Calculated properties

PET-OMAD-S+D3(BJ) (machine-learned potential) predicts that CdMgSSe4TeZn4 (space group P1) has a transverse acoustic velocity vT in polycrystalline form of 2.006 km s⁻¹ and a Debye characteristic temperature from elastic data of 234.6 K.

HSE06 predicts that Sn2Si3C3 (space group Pm) has a mean atomic volume of 14.9 Å³ per atom.